{"compound": "Ta₂O₅", "space_group": "Cm", "system": "Sm-on-Ta substitution, site 2a at 0.48 0 0.45", "method": "HSE06 hybrid DFT", "remark": "further charges may be stable; 4f levels left out", "(+2/-2) thermodynamic transition level above the valence band edge [eV]": 0.97, "(+2/-2) thermodynamic transition level below the conduction band edge [eV]": 3.66}
{"compound": "La₂Ag₂O₂TeSe", "space_group": "P4mm", "system": "Ag vacancy defect", "method": "HSE06 hybrid DFT", "remark": "further charges may be stable", "(0/-1) thermodynamic transition level above the valence band edge [eV]": 0.03, "(0/-1) thermodynamic transition level below the conduction band edge [eV]": 2.02}
{"compound": "SrSnO₃", "space_group": "Imma", "system": "O self-interstitial", "method": "HSE06 hybrid DFT", "remark": "The perfect crystal gains by a distortion that a defect or a carrier set off in another calculation, so it is probably unstable at 0 K, and these numbers are for the undistorted form", "(+1/0) thermodynamic transition level above the valence band edge [eV]": 0.92, "(+1/0) thermodynamic transition level below the conduction band edge [eV]": 2.55, "(0/-2) thermodynamic transition level above the valence band edge [eV]": 2.87, "(0/-2) thermodynamic transition level below the conduction band edge [eV]": 0.60}
{"compound": "Ba₄B₂ON₄", "space_group": "Cmce", "system": "O vacancy defect", "method": "DD-RSH-CAM", "remark": "further charges may be stable", "(+2/+1) thermodynamic transition level above the valence band edge [eV]": 2.41, "(+2/+1) thermodynamic transition level below the conduction band edge [eV]": 2.49, "(+1/0) thermodynamic transition level above the valence band edge [eV]": 3.82, "(+1/0) thermodynamic transition level below the conduction band edge [eV]": 1.08}
{"compound": "Ti₂Ru₃As₂", "space_group": "R3m", "system": "Se-on-As substitution, site 3a at 0 0 0.74", "method": "DD-RSH-CAM", "remark": "further charges may be stable", "(+1/0) thermodynamic transition level above the valence band edge [eV]": 0.57, "(+1/0) thermodynamic transition level below the conduction band edge [eV]": 0.00}
{"compound": "Au2(Se2O5)(SeO3)2", "space_group": "C2/c", "system": "F on O's site, site 8f at 0.13 0.05 0.75", "method": "HSE06 hybrid DFT", "remark": "further charges may be stable", "(+1/0) thermodynamic transition level above the valence band edge [eV]": 2.19, "(+1/0) thermodynamic transition level below the conduction band edge [eV]": 0.79}
{"compound": "ZnMo₂O₇", "space_group": "P2₁", "system": "Li-on-Zn substitution", "method": "r2SCAN with HSE06 band edges", "(+1/0) thermodynamic transition level above the valence band edge [eV]": 1.11, "(+1/0) thermodynamic transition level below the conduction band edge [eV]": 3.74, "(0/-1) thermodynamic transition level above the valence band edge [eV]": 1.26, "(0/-1) thermodynamic transition level below the conduction band edge [eV]": 3.59}
{"compound": "AgMg2AlSe4", "space_group": "I-42m", "system": "Sc on Mg's site", "method": "r2SCAN+rVV10 with HSE06 band edges", "remark": "further charges may be stable", "(+1/0) thermodynamic transition level above the valence band edge [eV]": 2.19, "(+1/0) thermodynamic transition level below the conduction band edge [eV]": 0.72}
{"compound": "C₅H₅AgClN₃O₃", "space_group": "P2₁2₁2", "system": "H vacancy defect, site 4c at 0.26 0.53 0.7", "method": "r2SCAN+rVV10 with HSE06 band edges", "(0/-1) thermodynamic transition level above the valence band edge [eV]": 1.81, "(0/-1) thermodynamic transition level below the conduction band edge [eV]": 1.91}
{"compound": "ScSbSe₃", "space_group": "R3m", "system": "Sn-on-Sb substitution", "method": "r2SCAN+rVV10 with HSE06 band edges", "(0/-1) thermodynamic transition level above the valence band edge [eV]": 0.01, "(0/-1) thermodynamic transition level below the conduction band edge [eV]": 1.23}
{"compound": "ZnTe", "space_group": "F-43m", "system": "defect pair of an Al-on-Zn substitution and a Cl-on-Te substitution", "method": "HSE06 hybrid DFT", "remark": "the host may rearrange around Al_Zn–Cl_Te(0); Al_Zn–Cl_Te(-2) can rearrange into a lower defect; the host may rearrange around Al_Zn–Cl_Te(-2); Al_Zn–Cl_Te can rearrange into a lower defect", "(0/-2) thermodynamic transition level above the valence band edge [eV]": 2.15, "(0/-2) thermodynamic transition level below the conduction band edge [eV]": 0.09}
{"compound": "alpha-Al₂O₃", "system": "defect pair of a Ge-on-Al substitution and a Ti-on-Al substitution", "method": "HSE06 hybrid DFT", "remark": "some electrons of Ge_Al–Ti_Al(-3) may be the host's own", "(-2/-3) thermodynamic transition level above the valence band edge [eV]": 7.85, "(-2/-3) thermodynamic transition level below the conduction band edge [eV]": 0.26, "(-3/-4) thermodynamic transition level above the valence band edge [eV]": 7.89, "(-3/-4) thermodynamic transition level below the conduction band edge [eV]": 0.21}
{"compound": "Na₃SbO₃", "space_group": "I-43m", "system": "C-on-O substitution", "method": "HSE06 hybrid DFT", "(0/-1) thermodynamic transition level above the valence band edge [eV]": 3.53, "(0/-1) thermodynamic transition level below the conduction band edge [eV]": 0.56, "(-1/-2) thermodynamic transition level above the valence band edge [eV]": 3.80, "(-1/-2) thermodynamic transition level below the conduction band edge [eV]": 0.28}
{"compound": "Ba₂GeS₄", "space_group": "Pnma", "system": "Sb-on-Ge substitution", "method": "DD-RSH-CAM", "remark": "The perfect crystal gains by a distortion that a defect or a carrier set off in another calculation, so it is probably unstable at 0 K, and these numbers are for the undistorted form", "(+1/-1) thermodynamic transition level above the valence band edge [eV]": 2.06, "(+1/-1) thermodynamic transition level below the conduction band edge [eV]": 2.02}
{"compound": "Ag2HfF6", "space_group": "P-62m", "system": "S on F's site, site 3g at 0.66 0 0.5", "method": "r2SCAN with HSE06 band edges", "remark": "further charges may be stable", "(0/-1) thermodynamic transition level above the valence band edge [eV]": 2.54, "(0/-1) thermodynamic transition level below the conduction band edge [eV]": 2.02}
{"compound": "2H-MoS2", "space_group": "P63/mmc", "system": "Re on Mo's site next to interstitial H", "method": "r2SCAN meta-GGA", "(+2/0) thermodynamic transition level above the valence band edge [eV]": 0.10}
{"compound": "AcScF₆", "space_group": "R-3", "system": "F vacancy defect", "method": "HSE06 hybrid DFT", "(+1/0) thermodynamic transition level above the valence band edge [eV]": 7.37, "(+1/0) thermodynamic transition level below the conduction band edge [eV]": 1.67, "(0/-1) thermodynamic transition level above the valence band edge [eV]": 8.31, "(0/-1) thermodynamic transition level below the conduction band edge [eV]": 0.73}
{"compound": "NaBS₂O₈", "space_group": "P2/c", "system": "Si-on-B substitution", "method": "DD-RSH-CAM", "(+1/-1) thermodynamic transition level above the valence band edge [eV]": 7.29, "(+1/-1) thermodynamic transition level below the conduction band edge [eV]": 4.48}
{"compound": "CuHg₂BS₄", "space_group": "I-4", "system": "N-on-S substitution", "method": "DD-RSH-CAM", "(0/-1) thermodynamic transition level above the valence band edge [eV]": 1.13, "(0/-1) thermodynamic transition level below the conduction band edge [eV]": 0.37}
{"compound": "alpha-quartz GeO₂", "space_group": "P3₁21", "system": "defect pair of a P-on-Ge substitution and an O vacancy defect", "method": "HSE06 hybrid DFT", "remark": "P_Ge–v_O(0) is lower with its parts further apart", "(+1/0) thermodynamic transition level above the valence band edge [eV]": 4.70, "(+1/0) thermodynamic transition level below the conduction band edge [eV]": 0.77, "(0/-1) thermodynamic transition level above the valence band edge [eV]": 4.92, "(0/-1) thermodynamic transition level below the conduction band edge [eV]": 0.54}
{"compound": "diamond cubic Si", "space_group": "Fd-3m", "system": "defect pair of a substitutional Pt dopant and a C interstitial defect", "method": "r2SCAN meta-GGA", "remark": "Pt_Si–C_i(0) can rearrange into a lower defect; the host may rearrange around Pt_Si–C_i(0); Pt_Si–C_i can rearrange into a lower defect", "(+1/0) thermodynamic transition level above the valence band edge [eV]": 0.12, "(0/-1) thermodynamic transition level above the valence band edge [eV]": 0.55}
{"compound": "AgBi₂Se₃Cl", "space_group": "P2₁/m", "system": "Bi vacancy defect, site 2e at 0.19 0.25 0.93", "method": "HSE06 hybrid DFT", "(+1/-3) thermodynamic transition level above the valence band edge [eV]": 0.50, "(+1/-3) thermodynamic transition level below the conduction band edge [eV]": 0.60}
{"compound": "CaGa₂O₄", "space_group": "Pna2₁", "system": "H interstitial defect", "method": "r2SCAN with HSE06 band edges", "(+1/-1) thermodynamic transition level above the valence band edge [eV]": 4.17, "(+1/-1) thermodynamic transition level below the conduction band edge [eV]": 0.70}
{"compound": "BaY₂O₄", "space_group": "Pnma", "system": "H interstitial defect", "method": "HSE06 hybrid DFT", "(+1/-1) thermodynamic transition level above the valence band edge [eV]": 3.77, "(+1/-1) thermodynamic transition level below the conduction band edge [eV]": 1.08}
{"compound": "marrite (AgPbAsS₃)", "system": "Tl-on-Pb substitution", "method": "r2SCAN with HSE06 band edges", "(+1/0) thermodynamic transition level above the valence band edge [eV]": 0.32, "(+1/0) thermodynamic transition level below the conduction band edge [eV]": 1.76, "(0/-1) thermodynamic transition level above the valence band edge [eV]": 0.34, "(0/-1) thermodynamic transition level below the conduction band edge [eV]": 1.74}
{"compound": "TeOF₂", "space_group": "P2₁", "system": "F self-interstitial", "method": "r2SCAN+rVV10 with HSE06 band edges", "(+1/-1) thermodynamic transition level above the valence band edge [eV]": 2.19, "(+1/-1) thermodynamic transition level below the conduction band edge [eV]": 3.50}
{"compound": "SiSe₂", "space_group": "I-42d", "system": "Se-on-Si antisite", "method": "HSE06 hybrid DFT", "(+2/+1) thermodynamic transition level above the valence band edge [eV]": 0.54, "(+2/+1) thermodynamic transition level below the conduction band edge [eV]": 2.74, "(+1/0) thermodynamic transition level above the valence band edge [eV]": 0.67, "(+1/0) thermodynamic transition level below the conduction band edge [eV]": 2.61, "(0/-1) thermodynamic transition level above the valence band edge [eV]": 1.84, "(0/-1) thermodynamic transition level below the conduction band edge [eV]": 1.44}
{"compound": "RbZn₂(BO₃)Cl₂", "space_group": "R32", "system": "Be-on-B substitution", "method": "r2SCAN with HSE06 band edges", "remark": "further charges may be stable", "(0/-1) thermodynamic transition level above the valence band edge [eV]": 2.10, "(0/-1) thermodynamic transition level below the conduction band edge [eV]": 3.50}
{"compound": "SiS2", "space_group": "P21/c", "system": "Si vacancy", "method": "r2SCAN+rVV10 with HSE06 band edges", "remark": "further charges may be stable", "(+2/0) thermodynamic transition level above the valence band edge [eV]": 0.80, "(+2/0) thermodynamic transition level below the conduction band edge [eV]": 3.28, "(0/-2) thermodynamic transition level above the valence band edge [eV]": 2.56, "(0/-2) thermodynamic transition level below the conduction band edge [eV]": 1.52}
{"compound": "ZnBeSi2N4", "space_group": "I-4", "system": "Al on Zn's site", "method": "HSE06 hybrid DFT", "(+1/0) thermodynamic transition level above the valence band edge [eV]": 4.71, "(+1/0) thermodynamic transition level below the conduction band edge [eV]": 0.07}
{"compound": "orthorhombic LaInO3", "space_group": "Pnma", "system": "La vacancy", "method": "r2SCAN with HSE06 band edges", "remark": "further charges may be stable", "(-2/-3) thermodynamic transition level above the valence band edge [eV]": 1.65, "(-2/-3) thermodynamic transition level below the conduction band edge [eV]": 2.65}
{"compound": "Y₄Ti₃GeO₁₄", "space_group": "R-3m", "system": "F-on-O substitution, site 18h at 0.14 0.86 0.69", "method": "HSE06 hybrid DFT", "remark": "further charges may be stable", "(+1/0) thermodynamic transition level above the valence band edge [eV]": 3.74, "(+1/0) thermodynamic transition level below the conduction band edge [eV]": 0.75}